Calculated properties

KNaMgGeO4 (Pc) | DFT (r2SCAN) | formation enthalpy: -2.19 eV/atom
Ba3Ag2Ge2Te (R-3m) | DFT (r2SCAN) | V/N: 32.2 A^3/atom
MgTcB4 (Pbam) | DFT (r2SCAN) | V/N: 9.5 A^3/atom
In10Pb3Te3 (I4/mmm) | r2SCAN+rVV10 | ρ: 7.63 g/cm^3 | crystal binding energy relative to isolated atoms: 2.85 eV/atom | density of states at the Fermi energy: 0.29 per eV per atom